{"formula": "[Ru(NH3)5(H2O)]²⁺ in aqueous solution", "case": "octahedral structure, 2S + 1 = 1", "xc": "B3LYP-D4/C-PCM with no outer waters", "shortest bond length from Ru to ammonia [Å]": 2.114, "longest bond length from Ru to ammonia [Å]": 2.150, "Ru–OH₂ distance [Å]": 2.209}